DFT results

Crystal & Case & Theory & Remark & Classical electron capture barrier at charge -4 from the configuration coordinate diagram [eV] & Activation barrier for capture of an electron at charge -4, Marcus model [eV] \\
\hline
monoclinic hafnium oxide & Tc substitutional on Hf, overall spin moment 1 μB when the defect charge is -4, 0 μB when it is -5 & DD-r2SCAN & one charge is never the lowest (negative U); such barriers missed their lab check, and real ones can be far lower & 0.00 & 0.00 \\